Sc2Ti2BiSb in Cmmm
functional: PBEsol
E_form: -0.61 eV atom⁻¹

Hf2Ir2Co2InSi in P-4m2
functional: r²SCAN
E_form: -0.43 eV atom⁻¹

Ca5In4Al in P4/mmm
functional: PET-OMAD-S (machine-learned potential)
lowest zone-center optical phonon frequency (negative if imaginary): 48.09 1/cm

BaIrRhO6 in P312, under 8 GPa pressure
functional: MACE-MPA-0 (machine-learned potential)
V/N: 14.4 Å³ per atom

HfRh3B in Pm-3m
functional: PBEsol
V/N: 13.5 Å³ per atom

TiPt2Al4 in R-3m
functional: OFR2
magnetization M: 0.12 μ_B/atom

AlWN3 in Pmc21
functional: PBEsol
D_calc: 6.788 g/cm³
average distance from each atom to its closest neighbor: 1.881 Å
lattice parameter along the a axis: 3.101 Å
c-axis length: 5.480 Å
mean bond length between the Al site and its 8 nearest neighbours: 2.422 Å

carbon ditelluride in Pbcn, under biaxial strain of +1.6% in the (001) plane, other dimensions fixed
functional: GW (G₀W₀@r²SCAN)
calculated min. direct gap: 2.559 eV

CSi5 in C222, +4.5% biaxial strain in the (010) plane, other dimensions held
functional: r²SCAN
average distance from each atom to its closest neighbor: 2.169 Å
minimum first-shell distance around Si: 2.064 Å
distance from Si to its farthest first-shell neighbor: 2.404 Å

PuIr3B2 in P6/mmm, +2.4% biaxial strain in the (0001) plane
functional: HSE12s
V/N: 13.8 Å³ per atom

Hg2CrAl3O8 in R-3m
functional: MS-B86bl
remark: doubtful: it includes the strain energy of another functional's geometry
E_form: -1.92 eV atom⁻¹

Pu2Rh2In in P4/mbm
functional: PBEsol
magnetization M: 1.96 μ_B/atom